Computed values

We ran PBEsol on tetragonal ReOCl4 in I4 (remark: doubtful) and found that its calculated widest band gap in the vicinity of the Fermi level is 0.681 eV. We ran HSE06 on hexagonal GST147 in P-3m1 and found that its calculated widest band gap in the vicinity of the Fermi level is 0.600 eV and its calculated HOMO-LUMO gap is 0.600 eV. Measurements on GeSb4Te7 (amorphous) find an optical gap of 0.5 eV (film, optical transmission). When a tantalum substitutional on indium (site 1 of 2) in c-diindium trioxide (1 in every 16 substituted) is calculated with HSE06, the calculated widest band gap in the vicinity of the Fermi level is 2.317 eV and the calculated HOMO-LUMO gap is 0.000 eV. Experiment gives undoped In2O3 (Ia-3) a band gap of 2.7 eV (300 K, indirect). When monoclinic Zn4Cd3MgO8 in Pm is calculated with RS-DDH+SOC, the calculated widest band gap in the vicinity of the Fermi level is 2.274 eV and the calculated HOMO-LUMO gap is 2.274 eV. We ran r2SCAN+D4 on an iodine substitutional on sulfur (site 1 of 6) in monoclinic Zn7CdS6Se2 in Cm (1 in every 12 substituted) (remark: doubtful: the cell, or its vacuum, may be too small for this result) and found that its calculated widest band gap in the vicinity of the Fermi level is 1.702 eV. When a rubidium substitutional on barium (9-fold site) in rhombohedral Sc4Ba3O9 in R-3m (16.7% Rb-doped) is calculated with HSE06 (remark: doubtful: the cell isn't fully relaxed), the calculated widest band gap in the vicinity of the Fermi level is 4.584 eV, the calculated HOMO-LUMO gap is 0.000 eV, the total spin magnetic moment of the cell is 0.500 Bohr magnetons and the largest atomic spin magnetic moment is 0.204 Bohr magnetons. We ran PBEsol on an indium substitutional on aluminum (site 1 of 2) in trigonal Al5GaP6 in P31m (1 in every 15 substituted) and found that its calculated widest band gap in the vicinity of the Fermi level is 1.580 eV and its calculated HOMO-LUMO gap is 1.580 eV. We ran HSE06 on a lead substitutional on indium in a sheet of InSbSe3 (25% Pb-doped) (remark: doubtful) and found that its calculated widest band gap in the vicinity of the Fermi level is 0.734 eV, its total spin magnetic moment of the cell is 0.500 Bohr magnetons and its largest atomic spin magnetic moment is 0.075 Bohr magnetons.